{"compound": "Li1 Se3 V1", "space_group": "Cm, No. 8", "method": "DFT (PBEsol)", "average electron effective mass [m₀]": 1.40}
{"compound": "Fr1 Lu1 Se2", "space_group": "R-3m, No. 166", "method": "r2SCAN meta-GGA", "average electron effective mass [m₀]": 0.42}
{"compound": "Ga1 Mg1 Sc1 Se2 Te2", "space_group": "C2, No. 5", "method": "LMBJ", "average electron effective mass [m₀]": 0.67}
{"compound": "Cl1 F5 Sn2", "space_group": "I4mm, No. 107", "method": "r2SCAN meta-GGA", "average electron effective mass [m₀]": 0.52}
{"compound": "Sr4GeSI2", "space_group": "P2/m", "method": "optB88-vdW", "remark": "doubtful: the gap is so narrow that the bands may be inverted", "average electron effective mass [m₀]": 0.14}
{"compound": "Cs4Cu3AgPo4", "space_group": "I-42m", "method": "r2SCAN+D3(BJ)-ATM", "average electron effective mass [m₀]": 0.26}
{"compound": "Br1 Cl5 In1 Li1 Na2", "space_group": "P1, No. 1", "method": "TASK", "average electron effective mass [m₀]": 2.17}
{"compound": "Cu1 Sc1 Te2", "space_group": "I-42d, No. 122", "method": "DFT (PBEsol)", "average electron effective mass [m₀]": 1.52}
{"compound": "SOCl2", "space_group": "P21/m", "method": "rVV10", "remark": "doubtful", "average electron effective mass [m₀]": 5.34}
{"compound": "F6 Sr1 Th1", "space_group": "Fm-3m, No. 225", "method": "HSE06 hybrid DFT", "average electron effective mass [m₀]": 0.66}
{"compound": "Ag1 Br4 Cu2 K1", "space_group": "I222, No. 23", "method": "DFT (PBEsol)", "average electron effective mass [m₀]": 0.46}
{"compound": "Br6 Cd1 Ir1 Rb1", "space_group": "P312, No. 149", "method": "DFT-LDA", "remark": "doubtful", "average electron effective mass [m₀]": 3.27}
{"compound": "As3 B2 K6 P1", "space_group": "P1, No. 1", "method": "r2SCAN meta-GGA", "remark": "doubtful", "average electron effective mass [m₀]": 0.68}
{"compound": "ordered Sc0.25In0.25Al0.5N", "space_group": "R-3m, No. 166", "method": "r2SCAN+rVV10", "average electron effective mass [m₀]": 0.53}
{"compound": "AgAuBi2O4", "space_group": "C2/m", "method": "DFT (PBEsol)", "average electron effective mass [m₀]": 0.29}
{"compound": "CsNO2 (cesium nitrite)", "space_group": "C2, No. 5", "method": "DFT-LDA", "average electron effective mass [m₀]": 3.11}
{"compound": "Al4 As4 Cd1 Se1", "space_group": "R3m, No. 160", "method": "DFT (PBEsol)", "remark": "doubtful", "average electron effective mass [m₀]": 0.10}
{"compound": "ordered In0.2Sc0.2Ga0.2Al0.4N", "space_group": "Cm, No. 8", "method": "DFT (PBEsol)", "average electron effective mass [m₀]": 0.30}
{"compound": "Al4As3Sb", "space_group": "R3m", "method": "DFT-LDA", "average electron effective mass [m₀]": 0.35}
{"compound": "Ag2 Sr1 Te2", "space_group": "P-3m1, No. 164", "method": "WC", "average electron effective mass [m₀]": 0.10}
{"compound": "ordered BeS0.5Se0.5", "space_group": "I-42d, No. 122", "method": "MGGAC", "remark": "doubtful", "average electron effective mass [m₀]": 0.36}
{"compound": "As5 Ga6 Sb1", "space_group": "P3m1, No. 156", "method": "TASK", "average electron effective mass [m₀]": 0.07}
{"compound": "Y2In3Ga3N8", "space_group": "P3m1", "method": "DFT (PBEsol)", "average electron effective mass [m₀]": 0.13}
{"compound": "Br1 Cl1 Mg1 O2 Sr2", "space_group": "I4mm, No. 107", "method": "MS1", "average electron effective mass [m₀]": 0.36}